r²SCAN+rVV10 with HSE06 band edges run on Fm-3m Pd(111) on Cmc21 K2Se3(110), fit 2 (remark: this method failed a lab check: a barrier's change between two metals on one substrate) finished: electron Schottky barrier = 1.00 eV, hole Schottky barrier = 0.479 eV
r²SCAN with hybrid band edges run on amorphous Si0.9Al0.1N1.3/GaN (remark: a learned potential made the glass; this method failed a lab check: barrier for electrons) finished: electron tunneling barrier = 1.50 eV
r²SCAN+rVV10 with HSE06 band edges run on Fm-3m Ir(110) on R-3m CdCl2(0001) (remark: this method failed a lab check: a barrier's change between two metals on one substrate) finished: electron Schottky barrier = 0.335 eV, hole Schottky barrier = 4.53 eV
r²SCAN+rVV10 with HSE06 band edges run on hexagonal Mg(0001) contact on rhombohedral Zn2SiO4(11-20) (remark: this method failed a lab check: a barrier's change between two metals on one substrate) finished: electron Schottky barrier = 1.16 eV, hole Schottky barrier = 3.69 eV
r²SCAN+rVV10 with HSE06 band edges run on orthorhombic V2B3(010) contact on tetragonal Ba2HfS4(001) (remark: this method failed a lab check: a barrier's change between two metals on one substrate) finished: electron Schottky barrier = -0.359 eV, hole Schottky barrier = 1.98 eV
r²SCAN+rVV10 with HSE06 band edges run on tetragonal TiAl(001) contact on cubic GaN(100) (remark: this method failed a lab check: a barrier's change between two metals on one substrate) finished: electron Schottky barrier = 1.01 eV, hole Schottky barrier = 1.99 eV
r²SCAN+rVV10 with HSE06 band edges run on cubic Ac(111) contact on rhombohedral AlF3(01-12), lattice match 3 (remark: this method failed a lab check: a barrier's change between two metals on one substrate) finished: electron Schottky barrier = 2.90 eV, hole Schottky barrier = 7.85 eV
r²SCAN+rVV10 with HSE06 band edges run on monoclinic CoGe(001) contact on orthorhombic PdS2(001) (remark: this method failed a lab check: a barrier's change between two metals on one substrate) finished: electron Schottky barrier = 0.345 eV, hole Schottky barrier = 0.560 eV